Within HSE06, a (100)-oriented surface of orthorhombic ordered In0.8Ga0.2Te0.8Se0.2 (Imm2, No. 44) (t_film = 8.5 Å) (remark: doubtful: it includes the strain energy of another functional's geometry) is found to have a surface energy of 0.2 J/m2.

Within PBEsol, the point defect C_i (q = 0) in monoclinic MoNiB2 (molybdenum nickel boride) (P21/m, No. 11) (32 atoms/cell) is found to have a density of states within about 0.4 eV of the Fermi level of 0.332 states/eV per atom.

A (001)-oriented surface of monoclinic intermetallic Pd2Au4In3 (C2/c, No. 15) (t_film = 7.6 Å) was studied in HSE06, where its calculated band gap equals 0.0 eV.

A thin film exposing the (100) face of MgCdZn4O6 (magnesium cadmium zinc oxide) (film thickness ca. 13 Å, Miller indices {001} in the underlying tetragonal lattice, Sn substitution at the outermost Zn positions) was studied in PBEsol, where its mean distance to the nearest neighbour equals 2.104 Å, its height between the outermost atoms equals 13.06 Å and its distance from a replaced site to the nearest atom of the rest of the film equals 2.153 Å.

monoclinic intermetallic Fe2Co5Ni4Pd (C2/m, No. 12) was studied in HSE06, where its calculated band gap equals 0.0 eV.

Within MS-PBEl, the point defect V_Te (q = 0) (site 4 of 6) in trigonal HfZrPtTe6 (hafnium zirconium platinum telluride) (P3m1, No. 156) (36-atom supercell, referenced to the pure elements) (remark: doubtful: it includes the strain energy of another functional's geometry) is found to have a defect formation energy of 1.6 eV.

Within HSE06, a (110) film of Y2NiZn (about 10 Å thick, with Lu for the outermost Y) is found to have a density of states within about 0.2 eV of the Fermi level of 0.542 states/eV per atom.

Within r2SCAN, a (100)-oriented surface of orthorhombic intermetallic Y2Cu2Ga (Immm, No. 71) (t_film = 6.2 Å) is found to have a density of states within about 0.2 eV of the Fermi level of 0.825 states/eV per atom.